DFT results

r2SCAN meta-GGA gives the (011) surface of Ba3Si4P6 (P21/m) (ending in 2 Ba over Si, from the bulk band edges) a valence band maximum below the vacuum level of 3.55 eV. r2SCAN meta-GGA gives a (100)-oriented surface of RhSi3P3 (P2_1) (Si2P-terminated, with P beneath, from the bulk band edges) a valence band maximum below the vacuum level of 5.66 eV. HSE06 hybrid DFT gives the (110) surface of BaSrCa2S4 (Imma) (ending in BaSrCa2S4 over BaSrCa2S4, from the bulk band edges) a valence band maximum below the vacuum level of 5.08 eV. r2SCAN meta-GGA gives a (110)-oriented surface of YbBa2SbO6 (Fm-3m) (terminated by 2 O, with Ba2YbSbO2 beneath, from the bulk band edges) a valence band maximum below the vacuum level of 5.70 eV. HSE06 hybrid DFT predicts that the (111) surface of Ag2CdSnSe3S (Cm) (ending in Ag over Se, from the bulk band edges) has a valence band maximum below the vacuum level of 5.89 eV. r2SCAN meta-GGA predicts that a (110)-oriented surface of Nd2NCl3 (Pbcn) (terminated by half a plane of Cl, with Cl beneath, from the bulk band edges) (remark: 4f levels left out) has a valence band maximum below the vacuum level of 6.39 eV. r2SCAN meta-GGA predicts that a (010)-oriented surface of ZnCu2GeTeS3 (Cm) (Cu-terminated, with S beneath, from the bulk band edges) has a valence band maximum below the vacuum level of 5.50 eV. r2SCAN meta-GGA gives the (40-1) surface of MgNb3O8 (Cm) (ending in 1.5 O (out of 2 O) over Nb, from the bulk band edges) a valence band maximum below the vacuum level of 3.93 eV. HSE06 hybrid DFT gives a (110)-oriented surface of WSi2O6 (C2/c) (O-terminated, with WO beneath, from the bulk band edges) a valence band maximum below the vacuum level of 5.21 eV. HSE06 hybrid DFT gives the (101) surface of zavaritskite (BiOF) (P4/nmm) (ending in F over O, from the bulk band edges) a valence band maximum below the vacuum level of 7.52 eV. r²SCAN+rVV10 predicts that the (100) surface of Ca3AlSb3 (Pnma) (ending in Sb over Ca, from the bulk band edges) has a valence band maximum below the vacuum level of 3.66 eV. r2SCAN meta-GGA predicts that a (110)-oriented surface of Ge3O4 (Pbam) (Ge-terminated, with O beneath, from the bulk band edges) has a valence band maximum below the vacuum level of 5.28 eV. r2SCAN meta-GGA gives the (110) surface of LaAlO3 (Imma) (ending in half a plane of LaO3 over Al, from the bulk band edges) a valence band maximum below the vacuum level of 6.16 eV. HSE06 hybrid DFT predicts that the (10-1) surface of Na2O2·8H2O (C2/c) (ending in 2 H over H, from the bulk band edges) has a valence band maximum below the vacuum level of 5.80 eV. r²SCAN+U predicts that a (110)-oriented surface of Mo2ZnO4 (Fd-3m) (terminated by half a plane of MoO2, with ZnMoO2, MoO2 and ZnMoO2 beneath, from the bulk band edges) has a valence band maximum below the vacuum level of 4.73 eV. r²SCAN+rVV10 gives the (011) surface of YMgScSe4 (Imma) (ending in half a plane of Y over Mg, from the bulk band edges) a valence band maximum below the vacuum level of 5.12 eV. r²SCAN+U gives a (001)-oriented surface of MnNaCs2F6 (C2/m) (terminated by half a plane of Na, with F beneath, from the bulk band edges) a valence band maximum below the vacuum level of 3.62 eV. r2SCAN meta-GGA gives the (-311) surface of Gd5Y11O24 (P1) (ending in 3 O over 3 O, 3 O, 3 O and Gd3Y3, from the bulk band edges) a valence band maximum below the vacuum level of 5.95 eV. r²SCAN+rVV10 gives a (103)-oriented surface of Bi2Ba4O (I4mm) (Ba-terminated, with O beneath, from the bulk band edges) a valence band maximum below the vacuum level of 2.97 eV. HSE06 hybrid DFT predicts that the (010) surface of BaSrLaBiO6 (P-1) (ending in O over O and O, from the bulk band edges) has a valence band maximum below the vacuum level of 6.51 eV. r²SCAN+U predicts that the (001) surface of LiVO(PO4) (Pnma) (ending in half a plane of O over V, O, P, Li2O4, P, O, V and 4 O, from the bulk band edges) has a valence band maximum below the vacuum level of 5.75 eV. r²SCAN+rVV10 gives a (10-1)-oriented surface of C14H9CuNO5 (P2_1) (CuO2H2-terminated, with C2H beneath, from the bulk band edges) a valence band maximum below the vacuum level of 5.96 eV. HSE06 hybrid DFT predicts that a (11-20)-oriented surface of NiSr4O6 (R-3c) (terminated by 2 Sr, with 2 O beneath, from the bulk band edges) has a valence band maximum below the vacuum level of 4.42 eV. r²SCAN+U predicts that a (001)-oriented surface of Fe3MnO5 (Cmcm) (MnO-terminated, with O beneath, from the bulk band edges) has a valence band maximum below the vacuum level of 4.96 eV.